Simulation summary

Within r2SCAN, the (10-10) surface of V3AsTe3 [P63/m] is found to have a surface energy per unit area of 0.6 J m⁻².